DFT results

- amorphous InGaZnO4 quenched at 270 K/ps, In atom (bonded to 5 O and 1 H; to 6 O without the defect; 2.13 Å from the defect) at an O vacancy holding one H (charge +1; as H on metal; the missing O was bonded to 1 In, 1 Ga and 1 Zn; nearest metals Ga at 1.8 Å, Zn at 1.9 Å, In at 2.2 Å, Zn at 3.2 Å and Ga at 3.2 Å): r2SCAN (remark: such values missed their lab check, which had only other elements; a learned potential made the glass) quadrupole coupling C_Q of ¹¹⁵In 203 MHz, field-gradient asymmetry η 0.26
- amorphous In-Ga-Zn-O (In:Ga:Zn = 4:1:1), In atom (bonded to 5 O; 2.55 Å from the defect) at interstitial H (charge -1; as a hydroxyl; nearest metals In at 2.4 Å, In at 2.4 Å, In at 2.5 Å, In at 2.9 Å and Ga at 3.0 Å): LAK on r2SCAN geometries (remark: such values missed their lab check, which had only other elements; a learned potential made the glass; metals trap two of the electrons, and in HSE06 such forms are almost never as stable as charge +1; includes a lasting rearrangement of the glass) quadrupole coupling C_Q of ¹¹⁵In 293 MHz
- amorphous In-Ga-Zn-O (In:Ga:Zn = 2:1:1), In atom (bonded to 5 O at 2.08 to 2.25 Å), defect-free quenched configuration #6: r2SCAN (remark: such values missed their lab check, which had only other elements; a learned potential made the glass) quadrupole coupling C_Q of ¹¹⁵In -167 MHz, field-gradient asymmetry η 0.33
- amorphous In-Ga-Zn-O (In:Ga:Zn = 10:1:1), In atom (with a share of the trapped electrons; neighbours O at 2.10, 2.19, 2.30, 2.37 and 2.59 Å; nearest metal In at 2.90 Å; 1.7 Å from the defect) at an O vacancy (charge 0; the missing O was bonded to 2 In and 1 Ga; nearest metals In at 1.7 Å, In at 1.8 Å, Ga at 2.2 Å, In at 3.6 Å and Zn at 3.8 Å): r2SCAN (remark: such values missed their lab check, which had only other elements; a learned potential made the glass; it may ionize in a larger cell) quadrupole coupling C_Q of ¹¹⁵In -345 MHz, field-gradient asymmetry η 0.78
- amorphous In-Ga-Zn-O (In:Ga:Zn = 3:1:2), In atom (bonded to 6 O; 2.61 Å from the defect) at an O vacancy holding one H (charge +1; as H on metal; the missing O was bonded to 3 In and 1 Zn; nearest metals Zn at 1.7 Å, In at 2.2 Å, In at 2.5 Å, In at 2.6 Å and In at 3.4 Å): HSE06 on r2SCAN geometries (remark: such values missed their lab check, which had only other elements; a learned potential made the glass; includes a lasting rearrangement of the glass) quadrupole coupling C_Q of ¹¹⁵In 186 MHz
- amorphous In-Ga-Zn-O (In:Ga:Zn = 3:1:1), In atom (bonded to 6 O; 2.42 Å from the defect) at interstitial H (charge +1; as a hydroxyl; nearest metals In at 2.4 Å, In at 2.5 Å, In at 2.6 Å, Ga at 3.1 Å and In at 3.1 Å): r2SCAN (remark: such values missed their lab check, which had only other elements; a learned potential made the glass; the sign means little, as η is near 1) quadrupole coupling C_Q of ¹¹⁵In 126 MHz, field-gradient asymmetry η 0.94
- amorphous ternary oxide containing indium and zinc in a mole ratio of 1 to 1, In atom (bonded to 5 O; 2.60 Å from the defect) at interstitial H (charge +1; as a hydroxyl; nearest metals Zn at 2.3 Å, Zn at 2.5 Å, In at 2.6 Å, Zn at 2.9 Å and In at 2.9 Å): r2SCAN (remark: such values missed their lab check, which had only other elements; a learned potential made the glass) quadrupole coupling C_Q of ¹¹⁵In -262 MHz, field-gradient asymmetry η 0.69
- amorphous In-Ga oxide (In:Ga = 3:1), In atom (bonded to 5 O; 3.19 Å from the defect) at interstitial H (charge +1; as a hydroxyl; nearest metals In at 2.7 Å, In at 2.8 Å, In at 2.8 Å, Ga at 3.0 Å and In at 3.2 Å): LAK on r2SCAN geometries (remark: such values missed their lab check, which had only other elements; a learned potential made the glass; includes a lasting rearrangement of the glass) quadrupole coupling C_Q of ¹¹⁵In 151 MHz
- amorphous In-Ga-Zn-O (In:Ga:Zn = 5:1:3), In atom (bonded to 6 O at 2.08 to 2.40 Å), defect-free quenched configuration #3: r2SCAN with semicore states (remark: such values missed their lab check, which had only other elements; a learned potential made the glass) quadrupole coupling C_Q of ¹¹⁵In -284 MHz